Simulation summary

Formula; Space group; Theory; Result
CoTeBr; R3m; r2SCAN+rVV10; "density-of-states mass of conduction electrons 2.8 m_e; effective conduction band density of states (300 K) 1.2e+20 cm^-3; CB1–CB2 separation 0.71 eV; hole effective mass 3.1 m_e; hole DOS mass m_dh 13 m_e; effective density of states for holes at T = 300 K 1.2e+21 cm^-3"
rhombohedral RbLaCo2Cl8; R-3, rhombohedral; r2SCAN+U+rVV10; "density-of-states mass of conduction electrons 25 m_e; effective conduction band density of states (300 K) 3.2e+21 cm^-3; energy offset of the next same-spin conduction band 0.19 eV; hole effective mass 7.9 m_e; hole DOS mass m_dh 11 m_e; effective density of states for holes at T = 300 K 9.3e+20 cm^-3"